crystal & space group & case & theory & remark & result & observed \\
\hline
CuGaPCl & R3m & +1.5% uniaxial strain along [0001] & GGA-PBE & - & lowest optical phonon at the zone centre (negative if imaginary) 29.70 cm⁻¹ & - \\
In2GaYN4 & #6 & - & r2SCAN meta-GGA & - & mean electron mass 0.14 electron masses & - \\
half-Heusler TiNiSn & - & +1.5% biaxial strain in the (001) plane & GW (G₀W₀@PBE) & - & calculated smallest direct gap 1.510 eV & - \\
MnAl2F9 & #63 & - & PBE+U & - & energy of formation -3.48 eV per atom & - \\
Fe3PtNi8 & #47 & - & GGA-PBE & - & density of states within about 0.4 eV of the Fermi level 0.864 states/eV per atom; spin polarisation near the Fermi level -55.80 %; largest spin moment on one atom 2.905 μB & - \\
GeVCSn & #160 & at 8 GPa & DFT-LDA & - & density of states within about 0.2 eV of the Fermi level 0.545 states/eV per atom; mean Fermi velocity 5.429 10⁵ m/s & - \\
Ga2AlAsSb2 & P3m1 & +1% biaxial strain in the (0001) plane & GGA-PBEsol & - & strain normal to the (0001) plane -0.514 % & - \\
ordered Sr0.5Ca0.5RuO3 & #123 & - & GGA-PBE & - & lattice constant a 5.585 Å; lattice constant c 3.942 Å; density 5.750 g/cm³; mean distance to the nearest neighbour 2.134 Å & - \\
antiperovskite Mn3GaC & #221 & - & GGA-PBEsol & - & density of states within about 0.2 eV of the Fermi level 0.744 states/eV per atom; spin polarisation near the Fermi level -38.90 %; largest spin moment on one atom 1.349 μB & ordered moment 1.8 μB (cubic perovskite type, for Mn, 4.2 K, antiferromagnetic state, neutron diffraction) \\
Pb2Si3C3Sn2 & #160 & at 4 GPa & r2SCAN meta-GGA & - & density of states within about 0.2 eV of the Fermi level 0.243 states/eV per atom & - \\
In2HfTaSi2 & P-3m1 & on the lattice of In2HfZrSi2 & PW91 & - & density of states within about 0.2 eV of the Fermi level 0.601 states/eV per atom & - \\
ordered PtS0.5Se1.5 & #10 & - & GFN1-xTB (tight binding) & doubtful: this method may have relaxed the cell to another structure than the given one & calculated band gap 0.00 eV & - \\